Q: What does PBEsol give for SnZn2Sb2 in I4cm (remark: doubtful)?
A: The density of states within about 0.2 eV of the Fermi energy is 0.241 states/eV per atom.

Task: estimate the HSE12s result for a (10-10)-oriented surface of NiAs-type nickel polonide (slab thickness = 7.2 Å) (remark: doubtful).
Answer: density of states within about 0.2 eV of the Fermi energy 0.337 states/eV per atom

Task: estimate the HSE06 result for a (100)-oriented surface of CoPtCu in I4mm (slab thickness = 6.7 Å).
Answer: density of states within about 0.2 eV of the Fermi energy 0.268 states/eV per atom, DOS spin polarization near E_F 4.81 % and maximum local spin moment 2.350 μ_B

Task: estimate the r2SCAN result for a (010)-oriented surface of Mo2AsS2 in P2_1/m (slab thickness = 4.7 Å).
Answer: density of states within about 0.2 eV of the Fermi energy 0.498 states/eV per atom

Task: estimate the r2SCAN result for a (101)-oriented surface of ScMn2Ga4 in I4/mmm (slab thickness = 11.9 Å).
Answer: density of states within about 0.2 eV of the Fermi energy 0.557 states/eV per atom, DOS spin polarization near E_F -24.87 % and maximum local spin moment 4.026 μ_B

Task: estimate the HSE06 result for a (100)-oriented surface of BaRu2O6 in Pbam (slab thickness = 6.0 Å).
Answer: density of states within about 0.2 eV of the Fermi energy 0.224 states/eV per atom

Q: What does BLYP give for a (001)-oriented surface of RhCo in I4_1/amd (slab thickness = 12.9 Å)?
A: The density of states within about 0.2 eV of the Fermi energy is 1.725 states/eV per atom, the DOS spin polarization near E_F is -17.34 % and the maximum local spin moment is 1.742 μ_B.

Q: What does LDA give for a (001)-oriented surface of Ca2PtAs2 in C2/m (slab thickness = 9.6 Å)?
A: The density of states within about 0.2 eV of the Fermi energy is 0.575 states/eV per atom.

Task: estimate the r2SCAN result for the (100) surface of WPtAu in P4/nmm (4.2 Å film) (remark: doubtful).
Answer: density of states within about 0.2 eV of the Fermi energy 0.640 states/eV per atom

Task: estimate the HSE06 result for a (111)-oriented surface of Mn3Ir in Pm-3m (slab thickness = 6.2 Å) (remark: doubtful: the run may have ended in a false, metastable or unconverged electronic or spin state).
Answer: density of states within about 0.2 eV of the Fermi energy 0.347 states/eV per atom, DOS spin polarization near E_F -21.32 % and maximum local spin moment 3.959 μ_B

Task: estimate the HISS result for ScZr7 in Immm.
Answer: density of states within about 0.2 eV of the Fermi energy 0.383 states/eV per atom

Q: What does PBEsol give for the (100) surface of Mn5ZnGa2 in I4/mmm (7.5 Å film) (remark: doubtful: the cells may be in different spin or electronic states, so their differences needn't come from the stated change)?
A: The density of states within about 0.2 eV of the Fermi energy is 0.827 states/eV per atom and the DOS spin polarization near E_F is -19.35 %.

Task: estimate the PBEsol result for a (111) film of ThPb3 (about 11 Å thick, with Bi for the outermost Pb) (remark: doubtful).
Answer: density of states within about 0.2 eV of the Fermi energy 0.744 states/eV per atom

Task: estimate the r2SCAN result for a (11-20)-oriented surface of AgAl7 in R-3m (slab thickness = 4.3 Å).
Answer: density of states within about 0.2 eV of the Fermi energy 0.393 states/eV per atom

Task: estimate the optB88-vdW result for a (100)-oriented surface of Co3Ga2Ge2 in Immm (slab thickness = 7.8 Å).
Answer: density of states within about 0.2 eV of the Fermi energy 0.776 states/eV per atom

Task: estimate the r2SCAN result for a (100) surface slab of HfTiV2O8 (approximately 10 Å thick, indexed in the ordered unit cell, with Se on the outermost O sites).
Answer: density of states within about 0.2 eV of the Fermi energy 0.348 states/eV per atom, DOS spin polarization near E_F 84.08 % and maximum local spin moment 1.382 μ_B

Q: What does r2SCAN give for Ce2Pd2Cd in P4/mbm?
A: The density of states within about 0.2 eV of the Fermi energy is 1.544 states/eV per atom, the DOS spin polarization near E_F is 58.39 % and the maximum local spin moment is 0.812 μ_B.

Task: estimate the r2SCAN result for AuGa in Pnma.
Answer: density of states within about 0.2 eV of the Fermi energy 0.219 states/eV per atom

Q: What does rev-vdW-DF2 give for the (110) surface of RuCuAl2 in Fm-3m (8.4 Å film)?
A: The density of states within about 0.2 eV of the Fermi energy is 0.414 states/eV per atom.

Task: estimate the r2SCAN result for a (100)-oriented surface of La2Ru2Al in Immm (slab thickness = 4.0 Å).
Answer: density of states within about 0.2 eV of the Fermi energy 0.720 states/eV per atom

Task: estimate the mBEEF result for the (10-10) surface of Nb2CuAl3 in P63/mmc (13.3 Å film).
Answer: density of states within about 0.2 eV of the Fermi energy 0.453 states/eV per atom

Q: What does PBEsol give for a (0001)-oriented surface of TiMo2 in P-3m1 (slab thickness = 8.3 Å)?
A: The density of states within about 0.2 eV of the Fermi energy is 1.027 states/eV per atom.

Q: What does r²SCAN+SOC give for a (100)-oriented surface of NbW4Mo in C2/m (slab thickness = 15.5 Å)?
A: The density of states within about 0.2 eV of the Fermi energy is 0.531 states/eV per atom.

Q: What does GAM give for a (110)-oriented surface of Ti8C3N2 in C2/m (slab thickness = 15.4 Å)?
A: The density of states within about 0.2 eV of the Fermi energy is 0.715 states/eV per atom.